formula, symmetry, system, theory, result
triclinic V2Ca2O6F, P1, -, PBE+U, volume 11.9 Å³ per atom
trigonal TiTa2Si2C5, P3m1, "ordered, space group P3m1, 30% unlike pairs", PET-OMAD-S (machine-learned potential), elastic Debye temperature 476.8 K
MnCu2Zn, P4/mmm, -0.5% biaxial strain in the (001) plane, BEEF-vdW, density of states within about 0.4 eV of the Fermi level 0.630 states/eV per atom; largest spin moment on one atom 3.186 μB
orthorhombic AgPdCa, Imma, -, DFT (PBEsol), volume 19.6 Å³ per atom
In5GaP6, P3m1, -1% biaxial strain in the (0001) plane, DFT (PBEsol), volume 24.2 Å³ per atom
rhombohedral ZnLi4P2, R-3m, -, DFT (PBEsol), hole mass (harmonic mean over directions) 0.622 m_e
monoclinic Ga4Ba3Ge2, C2/m, -1.5% (001) biaxial strain, MACE-MPA-0 (machine-learned potential), volume 27.6 Å³ per atom
orthorhombic CdBa3O4, Cmmm, -, DFT-LDA, formation energy -2.35 eV per atom
tetragonal PtFe6Ge, P4/mmm, -, DFT (PBEsol), formation energy -0.08 eV per atom
cubic CuAg7, Fm-3m, -, DFT (PBEsol), density 10.59 g/cm³; mean distance to the nearest neighbour 2.831 Å; lattice constant a 8.007 Å; mean distance from the Ag site to its 12 nearest neighbours 2.831 Å
Pt3SeS3Te2, P3m1, P3m1 order with 17% unlike pairs, r2SCAN+D3(BJ), density of states within about 0.4 eV of the Fermi level 0.256 states/eV per atom; energy relative to the P3m1 order with 33% unlike pairs -1.025 meV/atom
trigonal Sn3Cu3Pd4Ni2, P3m1, external pressure of 6 GPa, rVV10, density of states within about 0.4 eV of the Fermi level 0.462 states/eV per atom
trigonal NiCo2TiSi5, P3m1, -, MACE-MPA-0 (machine-learned potential), formation energy -0.50 eV per atom
InGa2Al3As6, R3, -, PET-MAD-S 1.6+D3(BJ) (machine-learned potential), volume 23.4 Å³ per atom
hexagonal PtCoFe, P63/mmc, external pressure of 4.5 GPa, PBEsol+SOC, magnetic moment 1.60 μB per atom
cubic Au7W, Fm-3m, -, PET-OMat-S (machine-learned potential), shear modulus (Hill average) 17.19 GPa; Young's modulus (Hill average) 49.68 GPa; elastic constant C11 168.1 GPa; elastic constant C12 142.8 GPa; elastic constant C44 21.12 GPa; Poisson's ratio (Hill average) 0.445